Computed values

compound, theory, remark, energy relative to the P1 phase [meV/atom]
high quartz (SiO2), WC, doubtful: it includes the strain energy of another functional's geometry, -26.67